Simulation summary

L12 Pd3Fe (Pm-3m), (111) facet, 6.6 Å thick film / PBEsol / surface energy: 1.78 J/m2
ordered Mg0.25Zn0.75O (R3m), (11-20) facet, 8.1 Å thick film / r2SCAN / surface energy: 1.24 J/m2